CHOH adsorbed on Mo(321) in the presence of 1.2 preadsorbed ethylbenzene molecules per nm², 1.67 nm² cell, PhEt: ethylbenzene by rev-vdW-DF2 => shortest bond from adsorbate C to surface Mo 2.08 Å, shortest bond from adsorbate O to surface Mo 2.32 Å, C-H bond length within the adsorbate 1.10 Å, C-O bond length within the adsorbate 1.45 Å, O-H bond length within the adsorbate 0.99 Å